Computed values

compound, space group, case, theory, result
Rb2ScInO4, P2/m, carriers: electrons, "PBEsol, with HSE06's band energies", electron mobility along the highest-mobility axis (full matrix elements) 150 cm²/Vs; μ(m*_DOS/m_0)^(3/2) for electrons 25 cm²/Vs; electron transport relaxation time τ_e 25 fs; magnitude of the Seebeck coefficient at an electron concentration of 10¹⁸ cm⁻³ in that model 310 μV/K; conduction-band density-of-states mass from the HSE06 band structure 0.35 m₀
Cd2 La1 Se4 Tl1, P-3m1, carriers: electrons, "PBEsol, with HSE06's band energies", "electron mobility along the highest-mobility axis (full matrix elements) 280 cm²/Vs; in-plane (basal) mobility of electrons in a uniaxial crystal 280 cm²/Vs; electron mobility along the c axis of a tetragonal, trigonal or hexagonal crystal 180 cm²/Vs; μ(m*_DOS/m_0)^(3/2) for electrons 19 cm²/Vs; electron transport relaxation time τ_e 25 fs; magnitude of the Seebeck coefficient at an electron concentration of 10¹⁸ cm⁻³ in that model 270 μV/K"
Au2 Cs1 Rb1, Fm-3m, carriers: electrons, "PBEsol, with HSE06's band energies", electron mobility along the highest-mobility axis (full matrix elements) 120 cm²/Vs; μ(m*_DOS/m_0)^(3/2) for electrons 56 cm²/Vs; electron transport relaxation time τ_e 17 fs; magnitude of the Seebeck coefficient at an electron concentration of 10¹⁸ cm⁻³ in that model 430 μV/K; proportion of the resistance to electron transport arising from acoustic phonon modes 0.0 %; conduction-band density-of-states mass from the HSE06 band structure 0.62 m₀